First-principles data

- cubic ordered Na₀.₆₂₅Li₀.₃₇₅ (Im-3m, #229), Hf_Na (next to 8 Na), 1 out of 20: AM05 N(E) within ~0.4 eV of EF 0.585 states/eV per atom
- hexagonal hafnium zirconium molybdenum nitride (HfZrMoN₃) (P6₃mc, #186), Va_N⁰ (next to 3 Hf and 3 Zr), cell size N_atoms = 48: DFT (r2SCAN) N(E) within ~0.4 eV of EF 0.506 states/eV per atom